First-principles data

rev-vdW-DF2 predicts that silicon ditelluride (space group I-42d, no. 122) has a hole conductivity effective mass (directional harmonic mean) of 0.360 m₀.